Computed values

monoclinic ScInNb<sub>2</sub>O<sub>8</sub> (P2, monoclinic) by PET-OMAD-S (machine-learned potential) → shear modulus (Hill average) 61.85 GPa, Young's modulus (Hill average) 165.0 GPa, highest zone-centre vibration of the computed cell 786.5 cm⁻¹, energy of mixing from InNbO4 and ScNbO4 in the P2/c structure 4.212 meV/atom, Poisson's ratio (Hill average) 0.334, longitudinal speed of sound in a polycrystal 6.682 km/s
orthorhombic WRu<sub>3</sub> (Pmmn, orthorhombic) by MACE-MPA-0 (machine-learned potential) → shear modulus (Hill average) 151.7 GPa, Young's modulus (Hill average) 397.9 GPa, energy relative to the P63/mmc structure 31.31 meV/atom, Poisson's ratio (Hill average) 0.311, longitudinal speed of sound in a polycrystal 6.296 km/s, transverse speed of sound in a polycrystal 3.296 km/s
cubic TiNiCuAl (F-43m, cubic) by MACE-MPA-0 (machine-learned potential) → shear modulus (Hill average) 59.51 GPa, Young's modulus (Hill average) 157.7 GPa, elastic constant C11 187.8 GPa, elastic constant C12 131.4 GPa, elastic constant C44 97.60 GPa, Poisson's ratio (Hill average) 0.325
SrCaZnBi2 (Cmc21) by PET-OMat-S (machine-learned potential) → shear modulus (Hill average) 19.57 GPa, Young's modulus (Hill average) 48.76 GPa, highest zone-centre vibration of the computed cell 210.3 cm⁻¹, Poisson's ratio (Hill average) 0.246, longitudinal speed of sound in a polycrystal 3.029 km/s, transverse speed of sound in a polycrystal 1.758 km/s
monoclinic Sc<sub>3</sub>Hf<sub>2</sub>ZrP<sub>6</sub> (C2/m, monoclinic) by MACE-MPA-0 (machine-learned potential) → shear modulus (Hill average) 81.89 GPa, Young's modulus (Hill average) 197.2 GPa, highest zone-centre vibration of the computed cell 348.8 cm⁻¹, energy of mixing from ScHfP2 and ScZrP2 in the R-3m structure 0.11 meV/atom, Poisson's ratio (Hill average) 0.204, longitudinal speed of sound in a polycrystal 6.121 km/s
triclinic PtGe<sub>3</sub>S<sub>4</sub>Se<sub>2</sub>Te<sub>2</sub> (P1, triclinic) by r2SCAN+D3(BJ) → shear modulus (Hill average) 23.81 GPa, Young's modulus (Hill average) 59.20 GPa, Poisson's ratio (Hill average) 0.243
La2PdPtIn2Ga4 (C222) by MACE-MPA-0 (machine-learned potential) → shear modulus (Hill average) 36.86 GPa, Young's modulus (Hill average) 95.95 GPa, highest zone-centre vibration of the computed cell 221.4 cm⁻¹, energy of mixing from LaPdInGa2 and LaPtInGa2 in the I-4m2 structure -0.701 meV/atom, Poisson's ratio (Hill average) 0.301, longitudinal speed of sound in a polycrystal 3.904 km/s
rock-salt GaTe by PET-OMAD-S (machine-learned potential) → shear modulus (Hill average) 21.48 GPa, Young's modulus (Hill average) 57.15 GPa, elastic constant C11 84.16 GPa, elastic constant C12 42.08 GPa, elastic constant C44 21.78 GPa, Poisson's ratio (Hill average) 0.330
monoclinic Ba<sub>3</sub>Zn<sub>2</sub>P<sub>4</sub> (C2/m, monoclinic) by PET-MAD-S 1.6 (machine-learned potential) → shear modulus (Hill average) 29.72 GPa, Young's modulus (Hill average) 74.01 GPa, Poisson's ratio (Hill average) 0.245, longitudinal speed of sound in a polycrystal 4.286 km/s, transverse speed of sound in a polycrystal 2.491 km/s, elastic Debye temperature 278.9 K
AlAsO4 (P2/c) by GGA-PBEsol → shear modulus (Hill average) 144.0 GPa, Young's modulus (Hill average) 357.5 GPa, Poisson's ratio (Hill average) 0.241, longitudinal speed of sound in a polycrystal 9.039 km/s, transverse speed of sound in a polycrystal 5.277 km/s
cubic HfAuAl (F-43m, cubic) by GGA-PBEsol → shear modulus (Hill average) 63.05 GPa, Young's modulus (Hill average) 163.6 GPa, elastic constant C11 200.6 GPa, elastic constant C12 101.3 GPa, elastic constant C44 74.01 GPa
rhombohedral Pb<sub>2</sub>ZrHfO<sub>6</sub> (R3m, rhombohedral) by SevenNet-0 (machine-learned potential) → shear modulus (Hill average) 51.17 GPa, Young's modulus (Hill average) 134.6 GPa, elastic constant C11 219.2 GPa, elastic constant C12 93.46 GPa, elastic constant C13 74.71 GPa, elastic constant C33 176.0 GPa
orthorhombic Hf<sub>2</sub>TiRu<sub>3</sub>Al<sub>6</sub> (Imm2, orthorhombic) by GGA-PBEsol → shear modulus (Hill average) 43.35 GPa, Young's modulus (Hill average) 119.6 GPa, highest zone-centre vibration of the computed cell 378.4 cm⁻¹, energy of mixing from TiRuAl2 and HfRuAl2 in the F-43m structure -1.149 meV/atom, Poisson's ratio (Hill average) 0.380, longitudinal speed of sound in a polycrystal 5.286 km/s
hexagonal TaRhNi (P6<sub>3</sub>/mmc, hexagonal) by GGA-PBEsol → shear modulus (Hill average) 89.79 GPa, Young's modulus (Hill average) 242.0 GPa, elastic constant C11 417.2 GPa, elastic constant C12 257.7 GPa, elastic constant C13 131.1 GPa, elastic constant C33 503.6 GPa
tetragonal Y<sub>2</sub>HfNbSi<sub>2</sub> (P-4m2, tetragonal) by PET-OMat-S (machine-learned potential) → shear modulus (Hill average) 36.51 GPa, Young's modulus (Hill average) 96.16 GPa, elastic constant C11 111.7 GPa, elastic constant C12 94.53 GPa, elastic constant C13 57.22 GPa, elastic constant C33 146.6 GPa
trigonal Ta<sub>4</sub>Zr<sub>2</sub>C<sub>3</sub> (P31m, trigonal) by SevenNet-l3i5 (machine-learned potential) (remark: doubtful: the cell is unstable against strain in DFT) → shear modulus (Hill average) 82.66 GPa, Young's modulus (Hill average) 218.3 GPa, elastic constant C11 339.3 GPa, elastic constant C12 127.9 GPa, elastic constant C13 137.5 GPa, elastic constant C33 339.0 GPa
monoclinic La<sub>3</sub>Y<sub>2</sub>LuSe<sub>3</sub>S<sub>3</sub> (Cm, monoclinic) by PET-MAD-S 1.6 (machine-learned potential) → shear modulus (Hill average) 36.92 GPa, Young's modulus (Hill average) 96.13 GPa, highest zone-centre vibration of the computed cell 268.1 cm⁻¹, energy of mixing from LaYSeS and LaLuSeS in the R3m structure 0.582 meV/atom, Poisson's ratio (Hill average) 0.302, longitudinal speed of sound in a polycrystal 4.573 km/s
monoclinic Na<sub>2</sub>MgZrTe<sub>4</sub> (P2/m, monoclinic) by SevenNet-l3i5 (machine-learned potential) → shear modulus (Hill average) 13.84 GPa, Young's modulus (Hill average) 36.09 GPa, Poisson's ratio (Hill average) 0.304, longitudinal speed of sound in a polycrystal 3.221 km/s, transverse speed of sound in a polycrystal 1.710 km/s, elastic Debye temperature 184.2 K
tetragonal HfTi<sub>3</sub>C<sub>2</sub>N<sub>2</sub> (I4/mmm, tetragonal) by PET-OMAD-S (machine-learned potential) → shear modulus (Hill average) 173.8 GPa, Young's modulus (Hill average) 424.9 GPa, elastic constant C11 531.5 GPa, elastic constant C12 107.8 GPa, elastic constant C13 109.5 GPa, elastic constant C33 578.6 GPa
rock-salt SnAs (Fm-3m) by PET-OMAD-S (machine-learned potential) → shear modulus (Hill average) 29.37 GPa, Young's modulus (Hill average) 77.20 GPa, elastic constant C11 134.7 GPa, elastic constant C12 36.55 GPa, elastic constant C44 20.56 GPa, Poisson's ratio (Hill average) 0.314
rhombohedral SnSi<sub>3</sub>CGe<sub>3</sub> (R3m, rhombohedral) by MACE-MPA-0 (machine-learned potential) → shear modulus (Hill average) 35.35 GPa, Young's modulus (Hill average) 92.23 GPa, elastic constant C11 135.0 GPa, elastic constant C12 58.34 GPa, elastic constant C13 45.45 GPa, elastic constant C33 139.8 GPa
rhombohedral Nb<sub>5</sub>Ta<sub>2</sub> (R-3m, rhombohedral) by PET-OMAD-S (machine-learned potential) → shear modulus (Hill average) 20.39 GPa, Young's modulus (Hill average) 58.60 GPa, elastic constant C11 180.1 GPa, elastic constant C12 140.6 GPa, elastic constant C13 142.2 GPa, elastic constant C33 177.3 GPa
tetragonal RuRh<sub>3</sub>Ga<sub>4</sub> (P4/mmm, tetragonal) by PET-OMAD-S (machine-learned potential) → shear modulus (Hill average) 80.69 GPa, Young's modulus (Hill average) 212.4 GPa, elastic constant C11 281.2 GPa, elastic constant C12 151.6 GPa, elastic constant C13 142.6 GPa, elastic constant C33 294.4 GPa
IrSbSe (Pmn21) by PET-MAD-S 1.6 (machine-learned potential) → shear modulus (Hill average) 71.34 GPa, Young's modulus (Hill average) 179.4 GPa, Poisson's ratio (Hill average) 0.258, longitudinal speed of sound in a polycrystal 4.601 km/s, transverse speed of sound in a polycrystal 2.629 km/s, elastic Debye temperature 314.9 K
monoclinic Cs<sub>2</sub>Na<sub>3</sub>LiBiAs (Pm, monoclinic) by PET-OMat-S (machine-learned potential) → shear modulus (Hill average) 6.05 GPa, Young's modulus (Hill average) 15.45 GPa, Poisson's ratio (Hill average) 0.278, longitudinal speed of sound in a polycrystal 2.362 km/s, transverse speed of sound in a polycrystal 1.311 km/s, elastic Debye temperature 130.6 K
trigonal W<sub>3</sub>VN<sub>4</sub> (P3m1, trigonal) by PET-OMat-S (machine-learned potential) → shear modulus (Hill average) 56.06 GPa, Young's modulus (Hill average) 157.7 GPa, elastic constant C11 336.3 GPa, elastic constant C12 210.7 GPa, elastic constant C13 235.1 GPa, elastic constant C33 576.1 GPa
tetragonal Mg<sub>4</sub>IrCu (I422, tetragonal) by PET-OMAD-S (machine-learned potential) → shear modulus (Hill average) 31.35 GPa, Young's modulus (Hill average) 81.65 GPa, elastic constant C11 93.78 GPa, elastic constant C12 71.30 GPa, elastic constant C13 38.54 GPa, elastic constant C33 135.1 GPa
rhombohedral Na<sub>3</sub>TaSSe<sub>3</sub> (R3m, rhombohedral) by GGA-PBEsol → shear modulus (Hill average) 3.33 GPa, Young's modulus (Hill average) 8.75 GPa, elastic constant C11 11.80 GPa, elastic constant C12 4.36 GPa, elastic constant C13 7.09 GPa
trigonal CsNaAg<sub>2</sub>Se<sub>2</sub> (P-3m1, trigonal) by PET-OMAD-S (machine-learned potential) → shear modulus (Hill average) 16.78 GPa, Young's modulus (Hill average) 42.90 GPa, elastic constant C11 82.12 GPa, elastic constant C12 32.95 GPa, elastic constant C13 19.57 GPa, elastic constant C33 28.95 GPa
InGa2AlAsSb3 (Cm) by GGA-PBEsol → shear modulus (Hill average) 29.61 GPa, Young's modulus (Hill average) 74.95 GPa, highest zone-centre vibration of the computed cell 332.2 cm⁻¹, energy of mixing from Ga3AlAsSb3 and In3AlAsSb3 in the Cm structure -10.05 meV/atom, Poisson's ratio (Hill average) 0.266, Vickers hardness (empirical estimate) 4.471 GPa
monoclinic YScAl<sub>2</sub>N<sub>4</sub> (C2/m, monoclinic) by MACE-MPA-0 (machine-learned potential) → shear modulus (Hill average) 105.3 GPa, Young's modulus (Hill average) 268.0 GPa, Poisson's ratio (Hill average) 0.273, longitudinal speed of sound in a polycrystal 8.465 km/s, transverse speed of sound in a polycrystal 4.733 km/s, elastic Debye temperature 710.4 K
tetragonal BaSr<sub>2</sub>Cu (P4mm, tetragonal) by PET-OMAD-S (machine-learned potential) → shear modulus (Hill average) 8.81 GPa, Young's modulus (Hill average) 22.39 GPa, elastic constant C11 40.12 GPa, elastic constant C12 3.78 GPa, elastic constant C13 7.57 GPa, elastic constant C33 29.23 GPa